DFT results

At the r2SCAN meta-GGA level, Rh2CuSn2 in Pmma shows an average volume of rhodium atoms by Bader partitioning of 17.5 Å3, an average volume of copper atoms by Bader partitioning of 13.7 Å3 and an average volume of tin atoms by Bader partitioning of 18.6 Å3.
According to r2SCAN meta-GGA, Fe3CaGe2 in P6_3/mmc has a net magnetization of 0.82 T and a spin polarization at the Fermi level of -37 %.